At the DD-PBE0 on r²SCAN geometries level, Ti_i in Si-rich a-SiN:H with 13 at.% H (E<sub>F</sub> − E<sub>VBM</sub> = E<sub>g</sub>/2) (remark: not checked against measurements; the glass is a bond-switching model; no lower charge was tried) shows a ground-state charge state of 0.00 e.
At the r²SCAN+rVV10 on r²SCAN geometries level, an additional cobalt atom in the amorphous HfAl<sub>2</sub>O<sub>5</sub> matrix (E<sub>F</sub> − E<sub>VBM</sub> = E<sub>g</sub>/2) (remark: not checked against measurements; a learned potential made the glass) shows a ground-state charge state of 2 e.
According to PBEsol on r²SCAN geometries, an additional molybdenum atom in the amorphous Y<sub>2</sub>O<sub>3</sub> matrix (E<sub>F</sub> − E<sub>VBM</sub> = E<sub>g</sub>/2) (remark: not checked against measurements; a learned potential made the glass; this method may prefer other sites) has a ground-state charge state of 4 e.
According to PBEsol on r²SCAN geometries, an additional silver atom in the amorphous GeSe matrix (E<sub>F</sub> − E<sub>VBM</sub> = E<sub>g</sub>/2) (remark: not checked against measurements; a learned potential made the glass; no lower charge was tried) has a ground-state charge state of -1 e.
At the HSE06 on r²SCAN geometries level, Ni on Ga's site at the As core of the Lomer edge dislocation in GaAs (space group F-43m) (Burgers vector 1/2⟨110⟩, line along ⟨110⟩, glide plane (001), core structure: 5/7 ring, one defect per 16.0 Å of line) (remark: not checked against measurements; the crystal between the cell's cores is strongly sheared) shows a thermodynamically stable defect charge state at the core, E<sub>F</sub> at 47% of the band gap above the VBM of -1 e, a ground-state charge of the defect in bulk material away from the dislocation, Fermi level 47% of the gap above the valence band edge of -1 e, a charge transition level ε(0/-1) in the bulk, relative to the VBM of 0.11 eV and a charge transition level ε(-1/-2) in the bulk, relative to the VBM of 1.26 eV.
According to r²SCAN+rVV10 on r²SCAN geometries, an added Ag atom in a-SiBCN (8% H) (E<sub>F</sub> − E<sub>VBM</sub> = E<sub>g</sub>/2) (remark: not checked against measurements; the glass is a bond-switching model; no lower charge was tried; the guest binds to a flaw of the glass in some cells) has a ground-state charge state of -1 e.
At the HSE06 on r²SCAN geometries level, Cd on Al's site at the threading screw (c-type) dislocation in AlN (space group P6<sub>3</sub>mc) (screw dislocation, b = [0001], line parallel to b, lowest-energy core configuration found, 1 defect per 10.0 Å of dislocation length) (remark: not checked against measurements) shows a ground-state charge of the core-segregated defect with E<sub>F</sub> at the middle of the band gap of -1 e, a stable q (bulk site, E<sub>F</sub> − E<sub>V</sub> = E<sub>g</sub>/2) of -1 e, a (0/-1) transition level above the bulk valence band maximum for the defect at the dislocation core of 2.06 eV, a charge transition level ε(+1/0) in the bulk, relative to the VBM of 0.31 eV and a charge transition level ε(0/-1) in the bulk, relative to the VBM of 1.01 eV.
At the HSE06 on r²SCAN geometries level, interstitial Pd at the perfect 60° dislocation in Si (space group Fd-3m) (Burgers vector 1/2⟨110⟩, line along ⟨110⟩, glide plane (111), core structure: glide set, with a 5/7 ring and its core atoms paired along the line, one defect per 15.4 Å of line) (remark: not checked against measurements) shows a ground-state charge of the core-segregated defect with E<sub>F</sub> at the middle of the band gap of 0.00 e and a stable q (bulk site, E<sub>F</sub> − E<sub>V</sub> = E<sub>g</sub>/2) of 0.00 e.
According to HSE06 on r²SCAN geometries, Cd on In's site at the P core of the 90° Shockley partial in InP (space group F-43m) (Burgers vector 1/6⟨112⟩, line along ⟨110⟩, glide plane (111), core structure: glide set, with the double-period reconstruction, one defect per 16.7 Å of line) (remark: not checked against measurements) has a ground-state charge of the core-segregated defect with E<sub>F</sub> at the middle of the band gap of -1 e and a stable q (bulk site, E<sub>F</sub> − E<sub>V</sub> = E<sub>g</sub>/2) of -1 e.
At the DD-PBE0 on r²SCAN geometries level, an additional yttrium atom in the amorphous La<sub>2</sub>O<sub>3</sub> matrix (E<sub>F</sub> − E<sub>VBM</sub> = E<sub>g</sub>/2) (remark: not checked against measurements; a learned potential made the glass) shows a ground-state charge state of 3 e.
At the DD-PBE0 on r²SCAN geometries level, an additional magnesium atom in the amorphous Nb<sub>2</sub>O<sub>5</sub> matrix (E<sub>F</sub> − E<sub>VBM</sub> = E<sub>g</sub>/2) (remark: not checked against measurements; a learned potential made the glass) shows a ground-state charge state of 2 e.